Calculated properties

1. TiPtPb (space group #216), on the lattice of HfPtPb: r²SCAN vL (polycrystal) 3.690 km/s, polycrystalline shear wave velocity 1.902 km/s, Debye temperature from elastic wave velocities 225.8 K
2. Ag7Pd2 (space group #139), on the lattice of Ag7Cu2: r²SCAN avg. NN distance rNN 2.803 Å, ⟨dNN⟩ (Pd site, 12-fold coordination) 2.805 Å
3. W3VCrN5 (space group #160), at 4.5 GPa: HSE (remark: not the ground state) density of states N(E) averaged over approximately EF ± 0.2 eV 0.258 states/eV per atom, spin polarisation in the vicinity of the Fermi level 9.18 %, maximum local spin moment 2.570 Bohr magnetons
4. ordered MgS0.2Te0.8 (space group #44): PET-OMat-S+D3(BJ) (machine-learned potential) cell volume per atom 30.5 Å3/atom